| crystal | space group | theory | remark | result |
|---|---|---|---|---|
| rhombohedral YBaB2O6 | R-3, #148 | SevenNet-0 (machine-learned potential) | - | lowest zone-center optical phonon frequency (negative if imaginary) 58.96 cm⁻¹ |
| tetragonal AuCs3Cl2 | I4/mmm, #139 | N12 | without LO-TO splitting | highest phonon wavenumber at q = 0 (without LO–TO splitting) 137 cm⁻¹ |
| AgZn2GaO4 | I-42m | DFT-r2SCAN | without LO-TO splitting | highest phonon wavenumber at q = 0 (without LO–TO splitting) 651 cm⁻¹ |
| TiRuIrIn | F-43m | DFT-r2SCAN | - | lattice parameter a 6.287 Å; mass per unit volume 12.19 g cm⁻³; mean NN distance 2.723 Å |